DFT results

crystal  case  theory  remark  thermochemical threshold energy at 0 K [eV]
gas-phase dissociative electron attachment e⁻ + Htriaz → (CH3)2CHNHNNC(CH3)2⁻ + H  parent molecule: 1,3-diisopropyltriazene  r2SCAN-D4//ωB97X-D3(BJ)  not checked against measurements  2.56
gas-phase dissociative ionization e⁻ + SiMeF → SiMe⁺ + F + 2 e⁻  -  r2SCAN-D4//ωB97X-D3(BJ)  not checked against measurements  13.38
gas-phase dissociative electron attachment e⁻ + HCOOMe → CH2OCHO⁻ + H  parent molecule: methyl formate  PBE0-D3(BJ)//ωB97X-D3(BJ)  not checked against measurements  3.43
dissociative ionization of gaseous SnF(OH)3 into Sn(OH)3 + F⁺ + 2 e⁻ by electron impact  -  B2GP-PLYP-D3(BJ)//ωB97X-D3(BJ)  not checked against measurements  22.14
dissociative electron attachment to gas-phase OsO2F2 yielding OsOF2⁻ + O  -  ωB97M-V//ωB97X-D3(BJ)  not checked against measurements  2.12
the gas-phase ion-pair formation e⁻ + Mn(MeCp)(CO)2 → Mn(CO)2⁺ + MeCp⁻ + e⁻  -  PBE0-D3(BJ)//ωB97X-D3(BJ)  not checked against measurements; a ground state's spin is unsure  8.42
dissociative electron attachment to gas-phase NiOCl yielding NiCl⁻ + O  -  CCSD(T)//ωB97X-D3(BJ)  not checked against measurements; some of this molecule's thresholds have a large triples correction; a ground state's spin is unsure  2.43
the gas-phase dissociative electron attachment e⁻ + Nb(NtBu)Br3 → Nb(NtBu)Br2 + Br⁻  -  r2SCAN-D4//ωB97X-D3(BJ)  not checked against measurements  0.71
gas-phase dissociative ionization e⁻ + styrene → Ph + C2H3⁺ + 2 e⁻  -  B2GP-PLYP-D3(BJ)//ωB97X-D3(BJ)  this method's mean absolute error is over its lab check's limit  13.53
ion-pair production in the gas phase (e + MoO2Cl → MoOCl⁺ + O⁻ + e)  -  r2SCAN-D4//ωB97X-D3(BJ)  not checked against measurements  13.35
dissociative ionization of gaseous BH3(AsH3) into BH2(AsH3) + H⁺ + 2 e⁻ by electron impact  -  B2GP-PLYP-D3(BJ)//ωB97X-D3(BJ)  not checked against measurements  17.56
dissociative electron attachment to gas-phase BOCl2 yielding BCl2⁻ + O  -  B2GP-PLYP-D3(BJ)//ωB97X-D3(BJ)  not checked against measurements  4.47
gas-phase dissociative ionization e⁻ + 1-C6H12 → CH2CHCH2CH2⁺ (rearranged) + C2H5 + 2 e⁻  parent molecule: 1-hexene  ωB97M-V//ωB97X-D3(BJ)  -  10.28
the gas-phase dissociative electron attachment e⁻ + SnH2F2 → SnH2F⁻ + F  -  ωB97M-V//ωB97X-D3(BJ)  not checked against measurements  2.68
the gas-phase ion-pair formation e⁻ + SrF2 → SrF⁺ + F⁻ + e⁻  -  CCSD(T)//ωB97X-D3(BJ)  not checked against measurements  7.93
the gas-phase dissociative electron attachment e⁻ + P(OH)3 → P(OH)2⁻ (as loosely held pieces) + OH  -  CCSD(T)//ωB97X-D3(BJ)  not checked against measurements; a ground state's spin is unsure  3.84
gas-phase dissociative electron attachment e⁻ + Ta(NtBu)(NEtMe) → Ta(NEtMe) + NtBu⁻  -  r2SCAN-D4//ωB97X-D3(BJ)  not checked against measurements  5.50
electron-impact cracking of Si(SiH3)F3 gas to SiF3⁺ + SiH3 + 2e⁻  -  ωB97M-V//ωB97X-D3(BJ)  not checked against measurements  12.60
dissociative ionization of gas-phase BF(OH)2 by electron impact to give B(OH)2⁺ + F + 2e⁻  -  ωB97M-V//ωB97X-D3(BJ)  not checked against measurements  13.90
the gas-phase ion-pair formation e⁻ + (CF3CO)2O → CF3CO2⁻ + CF3CO⁺ + e⁻  parent molecule: trifluoroacetic anhydride  ωB97M-V//ωB97X-D3(BJ)  not checked against measurements  8.03
the gas-phase ion-pair formation e⁻ + NHEt → MeCH=NH⁺ + H⁻ + e⁻  parent molecule: ethylaminyl radical  r2SCAN-D4//ωB97X-D3(BJ)  not checked against measurements  9.76
the gas-phase dissociative ionization e⁻ + TiCp(NH2) → TiCp⁺ + NH2 + 2 e⁻  -  ωB97M-V//ωB97X-D3(BJ)  not checked against measurements  9.69
dissociative ionization of gaseous TiF4(PH3) into TiF3(PH3) + F⁺ + 2 e⁻ by electron impact  -  r2SCAN-D4//ωB97X-D3(BJ)  not checked against measurements  23.35
gas-phase dissociative ionization e⁻ + ZnEt(tBu) → ZnEt⁺ + tBu + 2 e⁻  -  ωB97M-V//ωB97X-D3(BJ)  not checked against measurements  9.46